First-principles data

## wurtzite GaN [P6₃mc, No. 186], +1% biaxial strain parallel to (0001)
Stillinger-Weber (force field) results
strain energy per atom: 2.927 meV per atom
half-trace of the in-plane stress tensor (compression negative): 4.043 GPa

## cubic CsCdCl₃ [Pm3̄m, No. 221], +3% biaxial strain parallel to (001)
BLYP results
strain energy per atom: 8.027 meV per atom
half-trace of the in-plane stress tensor (compression negative): 1.243 GPa

## Sc3AlN4 [R-3m], -0.75% biaxial strain in the (10-10) plane
PET-MAD-S 1.6+D3(BJ) (machine-learned potential) results
strain energy per atom: 1.897 meV per atom
half-trace of the in-plane stress tensor (compression negative): -3.955 GPa

## Ge3Si [P3m1], -2.4% uniaxial strain along [1-100]
GFN1-xTB (tight binding) results
strain energy per atom: 4.269 meV per atom
stress along the uniaxial loading direction (positive for tension): -2.316 GPa